{"compound": "amorphous SiO2 with a surface OH density of 4.1 nm⁻²", "system": "band of the O-H stretch of hydrogen-bonded OH bonded to Si (one mode per cell) at the reacting site before the step O-H* + O-Ru(C5H5)* → (O)2Ru* + CpH (earlier: RuCp2 binds at O-H and loses Cp as CpH), cell area 1.5 nm²", "method": "rev-vdW-DF2", "remark": "such values missed their lab check in r2SCAN+rVV10; one small patch, and a learned potential made the glass", "ω_harm [cm^-1]": 3347}